Computed values

Crystal; Case; Theory; Remark; NQCC C_Q for ¹⁷O [MHz]; Electric field gradient asymmetry parameter
amorphous InGaZnO4 (cooled at 3 K/ps); "O atom (bonded to 1 In and 2 Ga; 3.39 Å from the defect) at an O vacancy (charge 0; the missing O was bonded to 1 In, 1 Ga and 2 Zn; nearest metals Ga at 1.7 Å, Zn at 1.7 Å, In at 2.6 Å, Zn at 2.8 Å and Ga at 3.7 Å)"; r²SCAN; "such values missed their lab check; a learned potential made the glass"; 5.23; 0.50